DFT results

Q: What does LAK ΔSCF on r²SCAN geometries give for the O atom (of those within 4 Å) whose 1s level changes most at an O vacancy (charge +2) in amorphous 5:1:3 indium-gallium-zinc oxide (remark: not checked against measurements; a learned potential made the glass; some sites aren't minima in HSE06; some sites include a lasting rearrangement of the glass)?
A: The 1σ spread of the O 1s core-level binding-energy shift over 16 sites is 0.34 eV.